Within PBEsol on r2SCAN geometries, Sc_Ta at the unstable stacking fault along the 1/2[1-11] slip path on (110) in Ta (Im-3m) (remark: not checked against measurements) is found to have a segregation energy (on the site nearest the fault plane, negative if bound) of -0.302 eV. an Co atom inserted into amorphous HfSiO4 (total charge +2, E_F halfway between the band edges, sample mean over cells with the metal at each cell's lowest-energy site) was studied in DD-PBE0 on r2SCAN geometries (remark: not checked against measurements; a learned potential made the glass), where its solution energy (against a free Co atom) equals -3.97 eV. Within r2SCAN+rVV10, a Co atom (bonded to 7 C) of gaseous dicarbonyl(cyclopentadienyl)cobalt (CoCp(CO)2) (one molecule in free space) is found to have a shortest bond length Co-C of 1.71 Å and a longest bond length Co-C of 2.09 Å. Al–vacancy pair on the Pt sublattice in PtAl (P213) was studied in RPBE (remark: not checked against measurements), where its binding energy (positive if they attract) (Pt vacancy and Al on Pt's site) equals 0.09 eV.